formula; space group; system; functional; result
La2AgMg; Amm2; on the lattice of Sr2AgMg; r2SCAN; lowest optical phonon at the zone centre (negative if imaginary) 41.64 cm⁻¹
CoP2O6; P-31m; on the lattice of CoAs2O6; PBEsol; magnetic moment 0.33 μB per atom
SnFe3Ge2; P6/mmm; -; r2SCAN+rVV10; "density of states within about 0.2 eV of the Fermi level 0.539 states/eV per atom; spin polarisation near the Fermi level -4.02 %; largest spin moment on one atom 2.368 μB"
Rb2YScS4; P-3m1; -; PBEsol; bulk modulus 49 GPa